## orthorhombic Ni₁₄ZnIn (space group #38)
r²SCAN results
nearest neighbours (Ni–Ni): 2.43 Å
nearest neighbours (Ni–Zn): 2.49 Å
nearest neighbours (Ni–In): 2.50 Å

## triclinic NaCaFe₂Cl₈ (space group #2)
r2SCAN+U+rVV10 results
nearest neighbours (Fe–Cl): 2.23 Å
nearest neighbours (Ca–Cl): 2.71 Å
nearest neighbours (Na–Cl): 2.78 Å

## NaAtO2F2 (space group Cmcm)
r²SCAN results
nearest neighbours (At–O): 1.92 Å
nearest neighbours (At–F): 2.12 Å
nearest neighbours (Na–O): 2.31 Å

## cubic TiNbV₄ (space group #216)
r²SCAN results
nearest neighbours (V–V): 2.50 Å
nearest neighbours (Nb–V): 2.94 Å
nearest neighbours (Ti–V): 2.94 Å

## hexagonal CeHg₄Pb (space group #191)
r²SCAN results
nearest neighbours (Hg–Hg): 2.95 Å
nearest neighbours (Ce–Hg): 3.37 Å
nearest neighbours (Ce–Pb): 3.41 Å

## triclinic PdAg₄Au₇ (space group #2)
r²SCAN results
nearest neighbours (Ag–Au): 2.87 Å
nearest neighbours (Au–Au): 2.87 Å
nearest neighbours (Pd–Au): 2.87 Å

## La8RuRh5 (space group I-4)
r²SCAN results
nearest neighbours (La–Ru): 2.79 Å
nearest neighbours (La–Rh): 2.82 Å

## monoclinic CaZr(AsO₄)₂ (space group #12)
r²SCAN results
nearest neighbours (As–O): 1.64 Å
nearest neighbours (Zr–O): 2.04 Å
nearest neighbours (Ca–O): 2.32 Å

## RhPdCu3 (space group Cm)
r²SCAN results
nearest neighbours (Cu–Cu): 2.52 Å
nearest neighbours (Pd–Cu): 2.56 Å
nearest neighbours (Rh–Cu): 2.56 Å
nearest neighbours (Rh–Rh): 2.58 Å

## monoclinic Rb₃Ac₂ThS₆ (space group #12)
r2SCAN+rVV10 results
nearest neighbours (Th–S): 2.84 Å
nearest neighbours (Ac–S): 3.01 Å
nearest neighbours (Rb–S): 3.31 Å

## RbKH2Cl4 (space group I422)
r²SCAN results
nearest neighbours (H–Cl): 1.56 Å
nearest neighbours (K–Cl): 3.34 Å
nearest neighbours (Rb–Cl): 3.34 Å

## monoclinic C₈H₁₀MnN₄O₆ (space group #14)
r2SCAN+rVV10 results
nearest neighbours (Mn–O): 2.17 Å